Calculated properties

According to r2SCAN+rVV10, the point defect Siᵢ in Mg₃CdTe₄ (P4̄3m, cubic) (ordered alloy) (remark: the spin is unsure; a lower state may be missing) has a local magnetic moment on the Si atom in charge state -1, within its PAW sphere of 0.18 μB.
At the DD-r2SCAN level, Ba on Hf's site next to a vacancy of O in monoclinic HfO2 (P21/c) (on the O site with 3 Hf neighbours at a mean 2.08 Å, net spin 0 μB at charge -2 and 1 μB at charge -3) (remark: a lower electronic state was found; the host also self-traps holes; such values missed their lab check) shows a vertical emission energy for radiative capture of a hole by the defect in charge state -3 of 5.22 eV.